Computed values

According to GGA-PBEsol, ordered PbS0.8Te0.2 (Immm) has a lowest ω_opt(Γ) (< 0 if imaginary) of -27.61 cm^-1. At the GGA-PBEsol level, the (010) facet of strontium peroxide (SrO2) (C2/c) (5.7 Å thick film) shows an E_surf of 1.10 J m⁻². According to GGA-PBEsol, substitutional tin on the aluminum site in inverse perovskite Ce3AlC (site fraction 1/8) has an average DOS within approximately ±0.4 eV of the Fermi level of 2.820 states/eV per atom, a DOS spin polarization near E_F of 24.99 %, a total spin magnetic moment of the cell of 9.551 μB and a maximum site-projected spin moment of 0.316 μB. According to DD-r2SCANH, substitutional titanium on the bismuth site in Bi2S3O12 (C2/c) (site fraction 1/4) (remark: doubtful) has a computed maximum bandgap in the neighbourhood of the Fermi energy of 5.363 eV. According to GGA-PBEsol, a (101)-oriented BaMn2Ge2 surface (I4/mmm) (3.8 Å thick film) has an average nearest-neighbor distance of 2.552 Å, a film thickness (nucleus to nucleus) of 2.832 Å and a minimum distance between any two atoms of 2.358 Å. According to GAM, cubic spinel Zn2GeO4 (Fd-3m) has a one-third of the trace of the high-frequency dielectric tensor of 4.144, a direction-averaged n(0) of 2.036 and a birefringence (n_e − n_o) of 0.000. Measurements on Zn2GeO4 (R-3) find a refractive index of 1.802 (at 589 nm, greatest principal value). According to r²SCAN, the (010) surface of GaAl2As3 (Pmn21) (12.1 Å film) has a VBM depth below vacuum of 5.37 eV. According to MEAM (force field), MnCo8 (I4/mmm) has a C44 of 99.93 GPa, a ν_H of 0.316, a polycrystalline longitudinal elastic wave velocity v_l of 5.856 km s⁻¹, a speed of sound (shear waves, polycrystal) of 3.037 km s⁻¹ and a Debye temperature Θ_D from the average sound velocity of 453.6 K. At the HSE level, a neutral hydrogen interstitial in CdZn2O3 (Cc) (relative to the pure elements, supercell of 36 atoms) (remark: doubtful: it includes the strain energy of another functional's geometry) shows a defect formation energy of 0.63 eV. According to r²SCAN, Ti4H3F5 (P-43m) (remark: doubtful: it includes the strain energy of another functional's geometry) has a mixing energy relative to TiH2 and TiF2 in the Fm-3m structure of 437.3 meV atom⁻¹. At the r²SCAN level, a (110)-oriented TiPdZn2 surface (F-43m) (10.8 Å thick film) shows an average nearest-neighbor distance of 2.604 Å, a film thickness (nucleus to nucleus) of 9.008 Å and a minimum distance between any two atoms of 2.541 Å. At the rVV10 level, ordered SbSe1.5S0.5 (Cm) shows a volume of 27.6 Å3/atom. At the r²SCAN level, substitutional zirconium on the titanium site in ordered Hf0.75Ti0.25Al2 (R3m) (site fraction 1/4) shows a lattice constant a of 5.236 Å, a unit-cell edge length c of 25.65 Å, a ⟨d_NN⟩ (dopant site, 16-fold coordination) of 3.115 Å and a relative change in volume per atom of 0.635 %. At the PBEsol+D3(BJ) level, a (100)-oriented Sr2ZnPAs surface (P21/m) (14.1 Å thick film) shows an electron affinity χ of 2.01 eV. At the GGA-PBEsol level, AuInO2 (R-3m) shows an average DOS within approximately ±0.4 eV of the Fermi level of 0.191 states/eV per atom. According to WC, HfTi2Zn3 (P4/mmm) has a computed highest occupied to lowest unoccupied eigenvalue gap of 0.000 eV. According to r²SCAN, Rb2MgCl2I2 (I4/mmm) has a lattice constant a of 5.138 Å and a unit-cell edge length c of 18.10 Å. According to HSE, substitutional copper on the rhodium site in Ir3Rh2 (I4/mmm) (site fraction 1/10) has a substitution energy of 0.51 eV. According to LDA, the (100) surface of Sr2Cu2CoO2S2 (I4/mmm) (7.6 Å film) has a work function of 4.06 eV. At the r2SCAN+SOC level, the (101) surface of PtPd2Al (I4/mcm) (4.4 Å film) shows a work function of 5.09 eV. According to r2SCAN+D3(BJ), a 2D form of ordered MoSSe0.5Te0.5 (Pm) (1-layer) has an average nearest-neighbor distance of 2.471 Å, a thickness excluding van der Waals radii of 3.523 Å, a lattice constant a of 3.294 Å and a lattice parameter b of 5.678 Å. At the r²SCAN level, substitutional indium on the niobium site in niobium monoxide (NbO) (Pm-3m) (site fraction 1/12) shows a lattice constant a of 4.245 Å, a ⟨d_NN⟩ (dopant site, 4-fold coordination) of 2.261 Å and a relative change in volume per atom of 1.968 %. According to LDA, a neutral chlorine vacancy (site 2 of 3) in rubidium copper trichloride (RbCuCl3) (C2/c) (40-site supercell) (remark: doubtful) has a total spin magnetic moment of the cell of 0.000 μB and a maximum site-projected spin moment of 0.000 μB. According to PET-OMat-S (machine-learned potential), Ho2Fe6BC3 (P-6m2) has an E_f of -0.20 eV/atom.